When Pb4ZnSnTe6 [P-3m1] is calculated with DFT (PBEsol) (remark: doubtful: it includes the strain energy of another functional's geometry), the E_form is -0.3 eV per atom.
We ran DFT (PBE) on CoCuAl2 [P4/mmm, No. 123] and found that its E_form is -0.4 eV per atom.
When CrMoN2 [R-3m] is calculated with PET-OMat-S (machine-learned potential) (remark: not the ground state), the E_form is -0.3 eV per atom.
We ran r2SCAN+D3(BJ) on LiBiF4 [R-3m, No. 166] and found that its E_form is -2.6 eV per atom.
Experiment gives VN (B1, Fm-3m) a formation enthalpy of -217.3 kJ/mol. We ran DFT (PBEsol) on VN [P63/mmc] and found that its E_form is -1.3 eV per atom.
When Ti4S3Se4Te [P3m1, No. 156] is calculated with rev-vdW-DF2, the E_form is -1.1 eV per atom.
We ran rVV10 on Hf3NbN4 [R-3m, No. 166] (remark: doubtful: it includes the strain energy of another functional's geometry) and found that its E_form is -1.6 eV per atom.
When LiPt4PBi2 [P4/mmm, No. 123] is calculated with DFT (PBEsol), the E_form is -0.2 eV per atom.
We ran DFT (LDA) on AlB5P6 [Amm2, No. 38] and found that its E_form is 0.1 eV per atom.
We ran rev-vdW-DF2 on Ga2PF [R3m] and found that its E_form is -1.0 eV per atom.
We ran DFT (r2SCAN) on Ge3SnS2Te2 [P4/mmm, No. 123] and found that its E_form is 0.0 eV per atom.
When Mg3As2 (phase not stated) is measured, the formation enthalpy is -88.8 kcal/mol (298 K). When beta-Mg3As2 [P-3m1, No. 164] is calculated with PET-MAD-S 1.6 (machine-learned potential), the E_form is -0.8 eV per atom.
When Ba3WS6 [Fm-3m, No. 225] is calculated with DFT (r2SCAN), the E_form is -1.5 eV per atom.
We ran DFT (PBEsol) on Pd3Ag3Sn2 [R-3m, No. 166] (remark: doubtful: it includes the strain energy of another functional's geometry) and found that its E_form is -0.2 eV per atom.
When ordered CuSe0.5Te0.5 [P-6m2, No. 187] is calculated with DFT (LDA), the E_form is 0.1 eV per atom.
We ran DFT (PBE) on W2Mn2CS [Pmn2_1, No. 31] (remark: doubtful) and found that its E_form is 0.0 eV per atom.
We ran PET-OMat-S (machine-learned potential) on a two-dimensional (2D) nanosheet of SnGa2Te4 and found that its E_form is -0.2 eV per atom.
When KLiTa2S6 [Cmmm, No. 65] is calculated with DFT (r2SCAN), the E_form is -1.1 eV per atom.
We ran SCAN on Ti4Al2CO [P-3m1, No. 164] (remark: doubtful: it includes the strain energy of another functional's geometry) and found that its E_form is -1.2 eV per atom.
When Ge7C [P-43m, No. 215] is calculated with DFT (PBEsol), the E_form is 0.3 eV per atom.
We ran DFT (LDA) on TiTa2Si6 [C222] and found that its E_form is -0.6 eV per atom.
We ran SCAN on Mg5S3SeTe [Imm2, No. 44] (remark: doubtful: it includes the strain energy of another functional's geometry) and found that its E_form is -1.5 eV per atom.
We ran DFT (r2SCAN) on Pb2Si2CGe3 [Pm, No. 6] and found that its E_form is 0.4 eV per atom.
When SrH2GeO4 [I-42d, No. 122] is calculated with DFT (PBEsol), the E_form is -2.0 eV per atom.